1. monoclinic AgMnInTe3 (space group Cm): r2SCAN+rVV10 electron band mass 0.24 m_0
2. monoclinic Rb2CaCu2Cl6 (space group C2/m): r2SCAN+rVV10 electron band mass 0.52 m_0
3. alpha-CdSO4 (space group Pmn21): r2SCAN electron band mass 0.45 m_0
4. monoclinic LaAcO2(O2) (space group Cm): r2SCAN electron band mass 1.10 m_0
5. orthorhombic Sr2BeHfS5 (space group Cmc21): r2SCAN electron band mass 0.52 m_0
6. orthorhombic YMgInTe3 (space group Cmcm): r2SCAN+rVV10 electron band mass 0.61 m_0
7. rhombohedral TlPuS2 (space group R-3m): r2SCAN+rVV10 electron band mass 11.00 m_0
8. trigonal BaSr2Te3 (space group P-3m1): r2SCAN+rVV10 electron band mass 0.37 m_0